compound & system & method & remark & Bader charge of C (with the core hole, counting its charge) [e] & adsorbate's gain of Bader electrons with the core hole (which overstates the charge transfer) \\
\hline
silanol-terminated SiO$_2$ (α-cristobalite, (101) face) with 4.9 single ≡Si–OH sites per nm² & C atom (in C8H23OSb2Si2; bonded to 2 H, O and C) of the adsorbed product of the step O-Sb(OEt)2* + Sb(SiMe3)3 → O-Sb(OEt)(Sb(SiMe3)2)* + SiMe3(OEt) (earlier: Sb(OEt)3 binds at O-H and loses OEt as EtOH), adsorbate coverage of 0.61 per nm² & r²SCAN on r²SCAN+rVV10 geometries & the product may have lower forms; less sure, as electrons probably drifted into a level that the hole pulls down & -0.56 & 0.09 \\